Simulation summary

MgIn₂ in I4₁/amd, No. 141
functional: GGA-PBE
mass per unit volume: 5.65 g/cm^3
energy above the lowest-energy combination of other phases: 6 meV atom⁻¹
E_coh per atom: 2.10 eV/atom
total density of states (TDOS) at EF: 0.45 per eV per atom